First-principles data

According to r²SCAN, triclinic Cu$_{2}$ZnGeTeSe$_{3}$ (P1) has an average nearest-neighbor distance around Se (CN = 4) of 2.432 angstrom.
According to MACE-MPA-0+D3(BJ) (machine-learned potential), orthorhombic Cs$_{2}$MgZnAg$_{2}$S$_{4}$ (C222) has a v$_{t}$ (polycrystal) of 1.596 km s⁻¹ and an elastic Debye temperature θ$_{D}$ of 177.8 K.
At the HSEsol level, rhombohedral RbLaSe$_{2}$ (R$\bar{3}$m) shows a computed direct band gap of 3.350 eV.
At the MACE-MPA-0 (machine-learned potential) level, tetragonal HfZrAg (P4/nmm) (remark: doubtful: it relaxed to a cell whose proportions differ from the given one's by over 8%) shows an E$_{form}$ of -0.06 eV/atom.